BeHg3Se2Te2 (Cmm2) / revPBE0 / theoretical band gap: 1.5 eV